Q: What does transition-state theory on r²SCAN+rVV10 give for the reaction O-H* + SiMe2(C2H4CF3)(NMe2) → O-SiMe2(C2H4CF3)* + HNMe2 (SiMe2(C2H4CF3)(NMe2) = (dimethylamino)dimethyl(3,3,3-trifluoropropyl)silane) on amorphous SiO2 with 4.1 OH per nm² (1.45 nm² cell, gas at 10 Pa) (remark: this method missed its lab check on sticking probabilities; one patch of a glass that a learned potential made; the saddle may be that of another motion; the slab has a lower form)?
A: The log10 of the net rate per site in s⁻¹, ignoring competing reactions (150 °C) is 2.3, the log10 of the net rate per site in s⁻¹, ignoring competing reactions (250 °C) is 1.1, the log10 of the net rate per site in s⁻¹, ignoring competing reactions (350 °C) is 0.3 and the log10 of the net rate per site in s⁻¹, ignoring competing reactions (450 °C) is -0.2.